Computed values

[r²SCAN on HSE06 geometries] 4H-SiC (P6₃mc, hexagonal), defect pair of boron substituting for carbon and germanium substituting for silicon (B(C)–Ge(Si)), 4H polytype, charge 0, spin 1/2, on the hexagonal site of Si and the quasi-cubic site of C, about C1 symmetry, nucleus: C with 3 Si at 1.88 to 1.89 Å and 1 Ge at 1.99 Å, 3.16 Å from the atom with the most spin: net spin on the atom (in its Voronoi cell) = 0.110 electrons
[r²SCAN on HSE06 geometries] monoclinic HfO₂, defect pair of calcium substituting for hafnium and zirconium substituting for hafnium (Ca(Hf)–Zr(Hf)), charge -1, spin 1/2, about C1 symmetry, nucleus: Zr with 7 O at 1.95 to 2.30 Å, part of the defect, 3.83 Å from the atom with the most spin (remark: this charge is never the stable one): net spin on the atom (in its Voronoi cell) = 0.000 electrons
[PBEsol on HSE06 geometries] α-quartz SiO₂ (P3₂21, trigonal), cadmium substituting for silicon (Cd(Si)), charge +1, spin 3/2, about C1 symmetry, nucleus: Cd with 5 O at 2.02 to 2.49 Å, part of the defect, 3.08 Å from the atom with the most spin (remark: a lower, rearranged state exists): net spin on the atom (in its Voronoi cell) = 0.009 electrons
[r²SCAN on HSE06 geometries] m-ZrO₂, defect pair of niobium substituting for zirconium and fluorine at an interstitial site (Nb(Zr)–Fᵢ), charge -1, spin 1/2, about C1 symmetry, nucleus: F with 3 Zr at 2.19 to 2.40 Å and 4 O at 2.29 to 2.45 Å, part of the defect, 3.31 Å from the atom with the most spin: net spin on the atom (in its Voronoi cell) = 0.004 electrons